First-principles data

* Mg2CdZnO4 (I-42m): DFT-r2SCAN rms displacement at 298 K (Mg, c) 0.089 Å, rms displacement at 298 K (Mg, perpendicular to c) 0.083 Å, rms displacement at 298 K (Cd, c) 0.099 Å, rms displacement at 298 K (Cd, perpendicular to c) 0.092 Å, rms displacement at 298 K (Zn, c) 0.087 Å, rms displacement at 298 K (Zn, perpendicular to c) 0.087 Å
* Nb5Si3 (I4/mcm): DFT-r2SCAN rms displacement at 298 K (Nb, c) 0.060 Å, rms displacement at 298 K (Nb, perpendicular to c) 0.056 Å, rms displacement at 298 K (Si, c) 0.077 Å, rms displacement at 298 K (Si, perpendicular to c) 0.061 Å
* Ca2Pd3O8 (C2/m): DFT-r2SCAN rms displacement at 298 K (Ca, a) 0.078 Å, rms displacement at 298 K (Ca, b) 0.078 Å, rms displacement at 298 K (Ca, c) 0.082 Å, rms displacement at 298 K (Pd, a) 0.067 Å, rms displacement at 298 K (Pd, b) 0.059 Å, rms displacement at 298 K (Pd, c) 0.058 Å
* Ba2Mg3F10 (C2/m): DFT-r2SCAN rms displacement at 298 K (Ba, a) 0.089 Å, rms displacement at 298 K (Ba, b) 0.095 Å, rms displacement at 298 K (Ba, c) 0.091 Å, rms displacement at 298 K (Mg, a) 0.080 Å, rms displacement at 298 K (Mg, b) 0.079 Å, rms displacement at 298 K (Mg, c) 0.088 Å
* cotunnite-type PbBr2: r2SCAN+rVV10 rms displacement at 298 K (Pb, a) 0.172 Å, rms displacement at 298 K (Pb, b) 0.160 Å, rms displacement at 298 K (Pb, c) 0.156 Å, rms displacement at 298 K (Br, a) 0.147 Å, rms displacement at 298 K (Br, b) 0.140 Å, rms displacement at 298 K (Br, c) 0.143 Å
* CaMgVO4F (C2/c): DFT-r2SCAN rms displacement at 298 K (V, a) 0.068 Å, rms displacement at 298 K (V, b) 0.068 Å, rms displacement at 298 K (V, c) 0.078 Å, rms displacement at 298 K (O, a) 0.092 Å, rms displacement at 298 K (O, b) 0.095 Å, rms displacement at 298 K (O, c) 0.112 Å
* Sm2Zn(SO4)2(TeO3)2 (P-1): DFT-r2SCAN rms displacement at 298 K (O, a) 0.119 Å, rms displacement at 298 K (O, b) 0.114 Å, rms displacement at 298 K (O, c) 0.109 Å
* TaVO4 (P2/c): r2SCAN+U rms displacement at 298 K (Ta, a) 0.058 Å, rms displacement at 298 K (Ta, b) 0.055 Å, rms displacement at 298 K (Ta, c) 0.054 Å, rms displacement at 298 K (V, a) 0.059 Å, rms displacement at 298 K (V, b) 0.061 Å, rms displacement at 298 K (V, c) 0.057 Å
* K2CuTaSe4 (Fddd): r2SCAN+rVV10 rms displacement at 298 K (Ta, a) 0.096 Å, rms displacement at 298 K (Ta, b) 0.120 Å, rms displacement at 298 K (Ta, c) 0.118 Å, rms displacement at 298 K (Se, a) 0.129 Å, rms displacement at 298 K (Se, b) 0.157 Å, rms displacement at 298 K (Se, c) 0.154 Å
* RbCd(NO2)3 (R3): DFT-r2SCAN rms displacement at 298 K (Rb, c) 0.149 Å, rms displacement at 298 K (Rb, perpendicular to c) 0.160 Å, rms displacement at 298 K (Cd, c) 0.110 Å, rms displacement at 298 K (Cd, perpendicular to c) 0.115 Å, rms displacement at 298 K (N, c) 0.132 Å, rms displacement at 298 K (N, perpendicular to c) 0.132 Å
* BaNd2PtO5 (P4/mbm): DFT-r2SCAN rms displacement at 298 K (O, c) 0.090 Å, rms displacement at 298 K (O, perpendicular to c) 0.095 Å
* BaCu2O4 (I41/a): DFT-r2SCAN rms displacement at 298 K (Ba, c) 0.089 Å, rms displacement at 298 K (Ba, perpendicular to c) 0.092 Å, rms displacement at 298 K (Cu, c) 0.064 Å, rms displacement at 298 K (Cu, perpendicular to c) 0.081 Å, rms displacement at 298 K (O, c) 0.082 Å, rms displacement at 298 K (O, perpendicular to c) 0.103 Å